ScAl2Si2 in P-3m1 was studied in PBEsol, where its electrical resistivity of a square nanowire 8 nm wide at 300 K equals 19.6 μΩ·cm.